Computed values

Within r2SCAN, Au8 Ca1 Ni4 (I4/mmm) is found to have an electrons per atom (filled shells, Ni 3d) of 8.9, a band centre from the Fermi level (filled shells, Ni 3d) of -1.30 eV, an electrons per atom (filled shells, Au 5d) of 9.7 and a band centre from the Fermi level (filled shells, Au 5d) of -4.54 eV. Within r2SCAN, Sc4ZnSnO (Cmcm) is found to have an electrons per atom (filled shells, Sn 5p) of 3.5, a band centre from the Fermi level (filled shells, Sn 5p) of -2.52 eV, an electrons per atom (filled shells, O 2p) of 4.9 and a band centre from the Fermi level (filled shells, O 2p) of -6.82 eV. Within r²SCAN + spin-orbit coupling, YCuS2 (P21/c) is found to have a valence spin splitting of 0.00 meV, a valence spin splitting coefficient α of 0.00 eV Å, a conduction spin splitting of 0.00 meV and a conduction spin splitting coefficient α of 0.00 eV Å. Within r²SCAN shifted to the HSE06 gap + spin-orbit coupling, As1 Bi1 Ir1 (P2_1/c) is found to have a refractive index at 589 nm (along b) of 4.25, a refractive index at 589 nm (at 48° from a) of 4.39 and a refractive index at 589 nm (at 24° from c) of 5.00. praseodymium pentaphosphide (P2_1/m) was studied in HSE06 (remark: 4f levels left out), where its calculated band gap equals 0.53 eV. Within HSE06, orthorhombic perovskite BTO is found to have a calculated least direct gap of 4.19 eV and a calculated band gap with spin-orbit coupling of 3.75 eV. Experiment gives BaTiO3 (P4mm) a smallest direct gap of 3.05 eV (298 K, optical absorption). Experiment gives BaTiO3 (tetragonal, P4mm) a band gap of 3.3 eV. Within r2SCAN, Lu2HfIr3 (P4/mmm) is found to have a wavelength (dip in reflectance) of 440 nm and a reflectance (dip in reflectance) of 36 %. Br5 Mn1 Na1 Sr1 (C2/c) was studied in r²SCAN+U+rVV10 shifted to the HSE06 gap, where its refractive index at 589 nm (at 38° from c) equals 1.74, its refractive index at 589 nm (at 14° from a) equals 1.74 and its refractive index at 589 nm (along b) equals 1.75. Ga6 Mg2 Y1 (P6/mmm) was studied in r2SCAN (remark: metallic, and in good metals electrons carry most of the heat), where its bulk over shear modulus equals 2.70, its longitudinal sound speed equals 4.14 km/s, its transverse sound speed equals 2.06 km/s, its mean sound speed equals 2.32 km/s, its Debye temperature equals 259 K and its minimum lattice thermal conductivity equals 0.65 W/(m K). Ba3Sc(CO3)F7 (Cmcm) was studied in r2SCAN, where its gap slope with pressure equals 28.6 meV/GPa, its calculated gap slope with log volume equals -1.79 eV, its calculated least direct gap slope with log volume equals -1.90 eV and its hydrostatic bulk modulus equals 62.8 GPa. Au10 Bi1 Sr1 (Pmmm) was studied in r2SCAN, where its mean Bader basin volume (Sr) equals 18.9 Å³, its mean Bader basin volume (Au) equals 20.6 Å³ and its mean Bader basin volume (Bi) equals 27.4 Å³. Within r2SCAN, In6 Sc1 Zr1 (P4/mmm) is found to have an interband ε2 (0.5 eV) of 77, an interband ε2 (0.75 eV) of 34, an interband ε2 (1 eV) of 22, an interband ε2 (1.25 eV) of 24, an interband ε2 (1.5 eV) of 26 and an interband ε2 (2 eV) of 30.